When GaNi2Zn in Fm-3m, No. 225 is calculated with r²SCAN, the nearest-neighbour bond length d(Ni–Ga) is 2.48 Å and the nearest-neighbour bond length d(Ni–Zn) is 2.48 Å.